Formula, Space group, Case, Theory, Enthalpy relative to the P63/m phase [meV/atom]
willemite-II Si3N4, -, at p = 15 GPa, GFN1-xTB (tight binding), 26.67
tin antimonide Sn3Sb4, Fd-3m, at p = 3 GPa, SevenNet-l3i5 (machine-learned potential), 150.4